- excess Co atom in non-crystalline Ge2As3Se5, charge: +1, configurational average over supercells: r2SCAN+rVV10 on r2SCAN geometries (remark: not checked against measurements; a learned potential made the glass; the guest binds to a flaw of the glass in some cells) migration energy barrier to a distance of 10 Å, referenced to the lowest site 1.17 eV
- interstitial Fe atom in fluorinated silicate glass (SiOF) containing 7% F, charge: +1, configurational average over supercells: DD-PBE0 on r2SCAN geometries (remark: not checked against measurements; the glass is a bond-switching model) migration energy barrier to a distance of 10 Å, referenced to the lowest site 0.50 eV
- excess Rh atom in non-crystalline As2Se3, charge: 0, configurational average over supercells: r2SCAN meta-GGA (remark: not checked against measurements; a learned potential made the glass; a lower path may be missing; the guest binds to a flaw of the glass in some cells) migration energy barrier to a distance of 10 Å, referenced to the lowest site 1.91 eV
- an extra Mn atom in organosilicate glass (SiCOH) with two methyl groups to three Si, charge +1, mean over cells: PBEsol on r2SCAN geometries (remark: not checked against measurements; the glass is a bond-switching model) migration energy barrier to a distance of 10 Å, referenced to the lowest site 0.73 eV